crystal	symmetry	case	method	remark	surface energy per unit area [J/m2]
(100)-oriented Pb1 Se1 Sn4 Te4 surface	I4/mmm	6.6 Å slab	rev-vdW-DF2	doubtful: it includes the strain energy of another functional's geometry	0.55